Calculated properties

1. Y2SbSe (R-3m): optB88-vdW+U+SOC N(E) within ~0.2 eV of EF 0.392 states/eV per atom
2. Sc6Ca2O (Fm-3m): r²SCAN lowest zone-center optical phonon frequency (negative if imaginary) 72.79 cm-1
3. VCa2N3 (C2/c): PET-OMat-S+D3(BJ) (machine-learned potential) (remark: without LO-TO splitting) top zone-centre optical mode 757 cm-1
4. Zn5S2SeTe2 (R3m): HSE06 calculated energy gap 1.29 eV
5. CdPbSSe (P3m1): r²SCAN average volume per atom 28.4 Å3/atom
6. beta1-AlCu3 (Fm-3m), +1% (111) biaxial strain: HSE06 N(E) within ~0.2 eV of EF 0.222 states/eV per atom, average band velocity magnitude at EF 14.33 10⁵ m/s, E_strain 1.641 meV per atom, mean biaxial stress (tension positive) 2.438 GPa
7. Mg2HgZn3S6 (P3m1): HSE06 average volume per atom 21.8 Å3/atom
8. Tl3La3S3TeSe2 (Cm), under +1.8% shear between [100] and [010]: r²SCAN lowest zone-center optical phonon frequency (negative if imaginary) 29.84 cm-1, mean clamped-ion dielectric constant 6.838, zero-frequency electronic refractive index (directional average) 2.615
9. HfSr2O4 (Pbam), -1.5% (001) biaxial strain: HSE06 maximum first-shell O–neighbour separation r_max 2.165 Å, εzz (z normal to the (001) plane) 0.828 %
10. La2SrSe2F4 (I4/mmm): r²SCAN cell parameter a 4.133 Å, lattice parameter c 20.19 Å, D_calc 5.771 g/cm3, mean nearest-neighbour (NN) spacing 2.655 Å
11. Sn2Ge2STe2Se (Pm): rVV10 formation enthalpy -0.28 eV/atom
12. ZnAgMg (P-6m2): r²SCAN N(E) within ~0.2 eV of EF 0.264 states/eV per atom, average band velocity magnitude at EF 11.06 10⁵ m/s
13. GaZn2Y (Amm2): SOGGA N(E) within ~0.2 eV of EF 0.346 states/eV per atom
14. CuAuRb2Se2 (C2/m): r²SCAN+D3(BJ) mean clamped-ion dielectric constant 4.435, zero-frequency electronic refractive index (directional average) 2.106
15. ZrNa2K2Se4 (C2/m): PBEsol (remark: doubtful) mean clamped-ion dielectric constant 5.860, zero-frequency electronic refractive index (directional average) 2.421
16. TiMo2S3Se3 (R3): MS-B86bl calculated energy gap 0.00 eV
17. magnesium carbonate (P321), under uniaxial strain of +2% in the [0001] direction, other dimensions fixed: G0W0+BSE electron–hole binding energy of the lowest direct excitonic state 3.114 eV, EX (lowest bright state) 7.125 eV, n at 589 nm including e–h interaction 1.643; vs observed: unstrained MgCO3 (trigonal): refractive index 1.7 (at 589 nm, higher of two listed values)
18. Hg2MgSSe2 (P3m1): PBEsol c44 12.42 GPa, Poisson's ratio from the Hill-averaged bulk and shear moduli 0.375, vL (polycrystal) 3.339 km/s, polycrystalline transverse sound velocity 1.492 km/s, elastic Debye temperature θD 167.6 K
19. magnesium nitride (P6_3/mmc), -1.5% (0001) biaxial strain: SG4 (remark: without LO-TO splitting) top zone-centre optical mode 677 cm-1
20. rhombohedral BaBiO3 (R-3), +1.6% uniaxial strain along [0001]: r²SCAN avg. transverse strain εT -0.443 %
21. Pb9Sn2Si (P3m1): TASK N(E) within ~0.4 eV of EF 0.201 states/eV per atom
22. Y2CuAgC (P4/mmm): HSE06 (remark: without LO-TO splitting) top zone-centre optical mode 627 cm-1
23. Li3Cl2At (Imm2), -2.4% biaxial strain in the (001) plane: PBEsol average volume per atom 24.1 Å3/atom
24. 2H-tantalum diselenide: HSE06+D3(BJ) calculated energy gap 0.00 eV; vs observed: band gap 0 eV (2H, a metal, no gap)